DFT results

Mo3S5Te [Cm]
functional: HSE06+D3(BJ)
ΔE_f: -0.9 eV per atom

orthorhombic CdPb3Te4 [#25]
functional: HSE06 hybrid DFT
ΔE_f: -0.4 eV per atom

Sc4Al3 [P6/mmm]
functional: r2SCAN meta-GGA
ΔE_f: -0.4 eV per atom

trigonal Zr2VC2N [#164]
functional: HSE06 hybrid DFT
remark: doubtful: it includes the strain energy of another functional's geometry
ΔE_f: -1.1 eV per atom